Simulation summary

formula; space group; case; expt.; theory; ΔHf [eV atom⁻¹]
SrCrP₂O₇; P2₁/c; -; -; r2SCAN+U; -2.75
NaNi2S2; I4/mmm; -; -; r2SCAN; -0.65
In2NF3; I-42d; -; -; HSE06; -1.60
Rb2Se; P63mc; -; -; PBE; -1.03
AlHSe; Pbca; -; -; r2SCAN+rVV10; -0.54
TiOsB; Cmcm; -; -; PBE; -0.58
TaVW₂B₆; I4₁md; -; -; r2SCAN; -0.57
Fe₂MnSi; Fm3̄m; -; -; r2SCAN; -0.18
Cs₂WS₄; Pmn2₁; -; -; r2SCAN+rVV10; -1.18
CaTiSiO₅; C2/c; -; CaTiSiO5 (sphene): formation enthalpy -2598.7 kJ/mol, or -3.3667 eV/atom (298 K); r2SCAN; -3.32
CaB2O4; Ima2; -; CaB2O4 (Pbcn): formation enthalpy -2031 kJ/mol (298 K); r2SCAN; -2.88
LaCoRuSi₂; I4̄m2; -; -; r2SCAN; -0.79
VTc₂Ge; Fm3̄m; -; -; r2SCAN; -0.37
C₃H₄O₂Se; P1; -; -; r2SCAN+D4; -0.36
BaF2·H2O; Imm2; -; -; r2SCAN+rVV10; -2.60
LiPrMg₄Bi₄; P3m1; -; -; r2SCAN; -0.54
Na₂Mn₅Sb₄; R3̄m; -; -; r2SCAN; -0.24
VN; P6₃/mmc; -; VN (B1, Fm-3m): formation enthalpy -217.3 kJ/mol, or -1.126 eV/atom; r2SCAN; -1.24
TcCl₃; P6̄2m; -; -; r2SCAN+rVV10; -0.94
AcRh₂P₂; I4/mmm; -; -; r2SCAN; -1.15
NaCu₃I₄; P4̄3m; -; -; r2SCAN+rVV10; -0.42
BaAlSi; P6̄m2; -; -; r2SCAN; -0.47
half-Heusler ZrPdPb; F-43m; -; -; PBE; -0.52
Ni₂ZnGa₂Bi; R3̄m; nonmagnetic calculation; -; r2SCAN; -0.26